DFT results

lead thorium oxide (PbTh₃O₈) (space group P4/nbm, No. 125), (211) slab by r2SCAN => surface energy 0.97 J/m²
Hf2CN (space group P63/mmc), (10-11) surface by r2SCAN => surface energy 2.58 J/m²
TaW (space group Fd-3m) by r2SCAN => formation energy -0.07 eV per atom
Sc-Cd compound ScCd₂ (space group P6₂22, No. 180) by r2SCAN, from the optical spectrum => plasma energy of the free electrons 3.42 eV